With r2SCAN meta-GGA, we obtain for cubic LuIn3 [Pm-3m] a bulk elastic modulus of 62 GPa.
Calculations on tetragonal Pd5CuCd4 [P4/mmm] with PET-OMat-S (machine-learned potential) (remark: without LO-TO splitting) yield a highest optical phonon frequency at Γ of 191 1/cm.
Calculations on monoclinic ZrTa5B6 [C2/m] (+1% biaxial strain in the (001) plane) with r2SCAN meta-GGA yield an average volume per atom of 12.6 Å³/atom.
With vdW-DF-C09, we obtain for rhombohedral ZrNb3Se8 [R-3m] (-1.2% biaxial strain in the (0001) plane) a density of states within about 0.4 eV of the Fermi energy of 0.526 states/eV per atom.